With r2SCAN, we obtain for As on Ga's site near the interface of Al2O3 on As-terminated In0.5Ga0.5As(001) (distance from interface 1 8.3 Å, within In0.5Ga0.5As, upper (001) face ending in As and adjoining Al2O3) (remark: one site in one model; one charge is only metastable; the same calculation in HSE06 missed its lab check) a trap energy E_T − E_V for the +2/+1 transition, with respect to the In0.5Ga0.5As valence band of -0.04 eV and a trap energy E_T − E_V for the +1/0 transition, with respect to the In0.5Ga0.5As valence band of 0.21 eV.
With LAK on r2SCAN geometries, we obtain for an H atom (of a hydroxyl; nearest O at 0.988 and 1.76 Å; its O has In at 2.25 Å (which has 6 O), In at 2.33 Å (5 O), In at 2.42 Å (6 O)) at interstitial H (charge -1; as a hydroxyl; nearest metals Zn at 2.6 Å, In at 2.8 Å, In at 2.9 Å, In at 3.1 Å and In at 3.1 Å) in amorphous In-Ga-Zn oxide (In:Ga:Zn = 5:1:3) (remark: such values missed their lab check, which had only other elements; a learned potential made the glass; metals trap two of the electrons, and in HSE06 such forms are almost never as stable as charge +1; includes a lasting rearrangement of the glass) a ²H quadrupole coupling constant C_Q of 0.222 MHz and a quadrupole asymmetry parameter η of 0.05.